DFT results

YMn6Sn6 (P6/mmm) by DFT (r2SCAN) => atomic volume 19.8 Å3/atom
YAsTe (Pnma) by DFT (r2SCAN) => incompressibility 68 GPa
SbTe (P-3m1) by vdW-DF3-opt2 => atomic volume 32.2 Å3/atom
cotunnite HfO2, Co dopant on a Hf site by derived from HSE06, and from the study of a defect (r²SCAN, against HSE06's band edges) => separation of the Co acceptor level E_A from the nearer of E_V and E_C 1.21 eV
CaW31 (Fm-3m), without spin polarization by DFT (r2SCAN) => ΔE_f 0.11 eV atom⁻¹
Nb2Te3 (C2/m), B interstitial by r²SCAN+rVV10 => binding energy of a single interstitial B atom -1.26 eV, ΔV_rel(B_i) 47.4 Å^3, total magnetic moment of the cell with one extra B atom relative to the pristine cell 0.00 Bohr magnetons
Ta40Ge24C (Imm2), without spin polarization by DFT (r2SCAN) => density ρ 14.01 g/cc, energy of cohesion 6.81 eV atom⁻¹, D(E_F) 0.423 per eV per atom
Ga8Nb7SbO32 (20-1) surface (Cm) by DFT (r2SCAN) => surface energy γ 0.76 J/m²